DFT results

Calculations on the (11-20) surface of WC-type NbN (P-6m2) (11.8 Å film) with PBEsol yield a density of states within about 0.2 eV of the Fermi level of 0.428 states/eV per atom.